Simulation summary

Mn3AuN (Pm-3m)
functional: PBEsol+DMFT
remark: not the ground state
largest lasting moment of a d shell in the paramagnet: 3.530 μB
largest instantaneous moment of a d shell: 3.698 μB

(100) ZnIn2GeN4 surface (I-42m), 4.8 Å slab
functional: hybrid DFT (HSE06)
remark: doubtful: it includes the strain energy of another functional's geometry
surface energy: 2.6 J/m²

(001) LaRhGe surface (C2/m), 15.6 Å slab
functional: r²SCAN+SOC
density of states within about 0.2 eV of the Fermi level: 0.487 states/eV per atom

NiAs-type TiSe (P63/mmc), Cd substituting for Ti, 1 in 18
functional: hybrid DFT (HSE06)
substitution energy: 3.0 eV